{"compound": "*H2O2 → *OOH + *H on Mo(110) predosed with oxygen to 10.7 atoms nm⁻²", "system": "1.12 nm² cell", "method": "RPBE//rev-vdW-DF2", "remark": "the layer rearranges into a lower form than its reference; a bond is so stretched that an adsorbate may be little more than its pieces; a pose with a barely broken bond is lower; includes a transfer of charge that depends on the cell, and is probably overstated; an adsorbed state may be short-lived; the layer has a lower arrangement that the search missed; only an estimate, as no saddle converged", "ETS − E(separately adsorbed products) [eV]": 2.07}
{"compound": "HCOOH* → CHOH* + O* on Ru(10-15) precovered with 1.2 dmbd nm⁻²", "system": "1.69 nm² cell, dmbd: 2,3-dimethylbutadiene", "method": "RPBE//rev-vdW-DF2", "ETS − E(separately adsorbed products) [eV]": 1.50}
{"compound": "the reaction H2* + F* → HF* + H* on Rh(111) precovered with 11.9 F per nm²", "system": "1.01 nm² cell", "method": "optB88-vdW//rev-vdW-DF2", "remark": "the same calculation in rev-vdW-DF2 missed its lab check on clean surfaces' barriers; an adsorbed state may be short-lived", "ETS − E(separately adsorbed products) [eV]": 1.86}
{"compound": "Si3H8* → SiH3SiH2* + SiH3* over CsCl-type RuSi(110) terminated by Ru and Si, Si precoverage 14.4 nm⁻²", "system": "0.97 nm² cell", "method": "RPBE//rev-vdW-DF2", "remark": "the surface itself rearranges", "ETS − E(separately adsorbed products) [eV]": 1.97}